DFT results

Ag$_{3}$Al$_{5}$ [P$\bar{4}$m2], $\mathrm{Zn_{Ag}}$ (next to 4 Ag and 8 Al), 1 in every 12 substituted by PET-OMat-S (machine-learned potential) -> substitution energy 0.18 eV
Ga$_{6}$As$_{5}$Sb [P3m1], $\mathrm{Ge_{Sb}}$, 1 in every 4 substituted by HSE06 -> calculated widest gap near the Fermi level 0.281 eV, calculated gap between filled and empty levels 0.000 eV
EuCa2SnPb3 [C2/c] by PBEsol -> density 7.343 g/cm³, mean distance to the nearest neighbour 3.111 Å, lattice constant a 6.487 Å, lattice constant b 20.93 Å, lattice constant c 6.485 Å, β of the conventional cell 92.58 °
ZnCdSiF8 [Cm] by PET-MAD-S 1.6+D3(BJ) (machine-learned potential) -> energy of formation -2.92 eV/atom
Y2RhAl4Ge2 [I4/mmm], (100) surface, 6.2 Å film by SevenNet-0 (machine-learned potential) -> surface energy 1.03 J/m2
Zr$_{2}$VAl$_{3}$ [R$\bar{3}$m], $\mathrm{Al_{Zr}}^{0}$, 24-atom supercell, referenced to the pure elements by r²SCAN+D3(BJ)-ATM+SOC (remark: doubtful: it includes the strain energy of another functional's geometry) -> defect formation energy 0.89 eV
Ti$_{2}$Co$_{2}$In [P4/mbm] by PBEsol -> energy of formation -0.35 eV/atom
(100)-oriented LaYBi surface [P4/nmm], 4.6 Å slab by r²SCAN+SOC -> work function 2.95 eV
TaCr2 [Fd-3m], Pt substituting for Ta, 1 in 8 by HSE06 -> substitution energy -0.13 eV
CsRu$_{2}$AsP [Cmcm] by r2SCAN -> bulk modulus 51 GPa
ZrTaC2 [R-3m], V substituting for Zr, 1 in 8 by r2SCAN -> lattice constant a 3.215 Å, lattice constant c 31.61 Å, mean distance from the doped site to its 6 nearest neighbours 2.240 Å, change in volume per atom -1.819 %
WPd$_{12}$Sn$_{3}$ [P4/mmm] by PBEsol -> density of states within about 0.4 eV of the Fermi level 0.502 states/eV per atom, shear modulus (Hill average) 74.09 GPa, Young's modulus (Hill average) 196.9 GPa, elastic constant C11 274.2 GPa, elastic constant C12 156.6 GPa, elastic constant C13 150.3 GPa
Li$_{2}$CdSiSe$_{4}$ [I$\bar{4}$2m] by rMS-RPBEl -> energy of formation -0.81 eV/atom
(101)-oriented Ba$_{2}$La$_{4}$As$_{3}$N$_{2}$ surface [I4/mmm], 9.5 Å slab by HSE06 -> calculated band gap 0.00 eV
Ba$_{2}$CaAl$_{2}$P$_{4}$ [C2/m], $\mathrm{Sr_{Ba}}$, Sr doping level: 12.5% by r2SCAN -> calculated widest gap near the Fermi level 0.731 eV, calculated gap between filled and empty levels 0.731 eV
Pb2SnS3 [Pmmn], (010) surface, 6.2 Å film by BLYP -> ionization energy 3.91 eV
YHSe$_{2}$, $\mathrm{V_{Se}}^{0}$ (3-fold site) in a sheet, 32-atom host supercell by r2SCAN -> height between the outermost atoms 6.726 Å, mean outward shift of the defect site's first shell of neighbours -1.444 Å, largest shift of a host atom 1.787 Å
Mg3Ga [P-6m2], (11-20) surface, 6.4 Å film by HSE06 (remark: doubtful) -> work function 3.54 eV
ZrCu$_{3}$ [C2/m], $\mathrm{Cu_{Zr}}^{0}$ (20-fold site), 36-atom host supercell by r2SCAN -> density of states within about 0.4 eV of the Fermi level 0.760 states/eV per atom
FePt$_{3}$ [P4/mmm], $\mathrm{Al_{Pt}}$ (site 2 of 2), 1 in every 24 substituted by PBEsol -> substitution energy -1.77 eV
(010)-oriented Ba$_{2}$SrPd surface [Immm], 12.1 Å slab by HSE06 -> calculated band gap 0.00 eV
SrMgCu$_{10}$ [Pmmm], $\mathrm{Ag_{Cu}}$ (site 4 of 5), 1 in every 40 substituted by SOGGA -> density of states within about 0.4 eV of the Fermi level 0.353 states/eV per atom
Rb$_{5}$NaO$_{2}$Te [P4/mmm], $\mathrm{Cl_{Te}}$, 1 in every 4 substituted by MS0 (remark: doubtful: it includes the strain energy of another functional's geometry) -> substitution energy -0.62 eV
Sn$_{2}$AsTe [R3m] by r2SCAN -> lattice constant a 4.133 Å, lattice constant c 23.42 Å, density 6.327 g/cm³, mean distance to the nearest neighbour 2.879 Å, shortest distance between two atoms 2.782 Å
MnAlSi [I4mm] by PBEsol+DMFT -> largest lasting moment of a d shell in the paramagnet 0.000 μB, largest instantaneous moment of a d shell 1.744 μB
Mn$_{2}$Ir$_{2}$Co$_{2}$GaSi [P$\bar{4}$m2], $\mathrm{Al_{Ga}}$, 1 in every 4 substituted by r2SCAN -> lattice constant a 4.135 Å, lattice constant c 5.882 Å, mean distance from the doped site to its 8 nearest neighbours 2.559 Å, change in volume per atom -0.127 %
CaMg$_{2}$La [Fm$\bar{3}$m] by PBEsol -> density of states within about 0.4 eV of the Fermi level 0.939 states/eV per atom
Tl3InSc4O8 [Pm] by SevenNet-l3i5+D3(BJ) (machine-learned potential) -> bulk modulus 47 GPa
orthorhombic copper germanium selenide, $\mathrm{Ru_{Cu}}$, 1 in every 10 substituted by r2SCAN -> lattice constant a 4.027 Å, lattice constant b 11.76 Å, lattice constant c 5.532 Å, mean distance from the doped site to its 4 nearest neighbours 2.367 Å, change in volume per atom 1.170 %
ordered In$_{0.125}$Ga$_{0.875}$Te$_{0.375}$Se$_{0.625}$ [P3m1], $\mathrm{P_{Se}}$ (site 3 of 5), 1 in every 15 substituted by rVV10 -> calculated gap between filled and empty levels 0.000 eV
BeCdSi$_{2}$P$_{4}$ [I$\bar{4}$] by HSE06 -> energy of formation -0.30 eV/atom
RbBaBr$_{3}$ [Pmmn] by vdW-DF3-opt2 (remark: doubtful) -> hole mass (harmonic mean over directions) 2.650 m_e